Simulation summary

r²SCAN predicts that Mg4La4Zn3CdIn4 [P-43m] has an energy of mixing from MgLaZnIn and MgLaCdIn in the F-43m structure of 0.471 meV/atom.